C2N4O4Te3 [C2/c]
functional: HSE06+D3
calculated smallest valence-to-conduction band gap at the same k-point: 1.320 eV

C2N2S2Se [Pnma, no. 62], +2.4% isotropic strain within the (001) plane
functional: HISS
calculated smallest valence-to-conduction band gap at the same k-point: 3.915 eV
mh* (harmonic average over directions): 2.189 m_e

AgF2H [R-3m, no. 166]
functional: HSE06
calculated smallest valence-to-conduction band gap at the same k-point: 3.502 eV

B2PSb [I-42d, no. 122]
functional: HSE06
calculated smallest valence-to-conduction band gap at the same k-point: 1.605 eV
GH: 129.1 GPa
aggregate Young's modulus Y (VRH): 296.4 GPa
elastic tensor component C11: 279.9 GPa
elastic tensor component C12: 67.54 GPa
elastic tensor component C13: 74.55 GPa

SrCaPb [Pnma, no. 62], +3.6% shear, axes [010] and [001]
functional: HSE06
calculated smallest valence-to-conduction band gap at the same k-point: 0.669 eV

Pb4Nb2O9 [P63/m]
functional: r2SCAN
calculated smallest valence-to-conduction band gap at the same k-point: 3.101 eV

K5AuCl4 [C2/m, no. 12]
functional: r2SCAN
calculated smallest valence-to-conduction band gap at the same k-point: 3.768 eV

C22H18B2 [P21/c, no. 14], 8 GPa
functional: r2SCAN0
calculated smallest valence-to-conduction band gap at the same k-point: 3.336 eV

K4NaLiB2P4 [Cm, no. 8]
functional: HSE06
calculated smallest valence-to-conduction band gap at the same k-point: 2.647 eV
median photon energy of the optical transitions: 5.067 eV

carbon dioxide [R-3c, no. 167], 1 GPa
functional: DD-r2SCANH
calculated smallest valence-to-conduction band gap at the same k-point: 12.03 eV
median photon energy of the optical transitions: 15.44 eV

SnGeO3 [P-31m]
functional: r2SCAN
calculated smallest valence-to-conduction band gap at the same k-point: 1.808 eV

MgCu2TiO4 [I-4, no. 82]
functional: PBEsol
calculated smallest valence-to-conduction band gap at the same k-point: 0.401 eV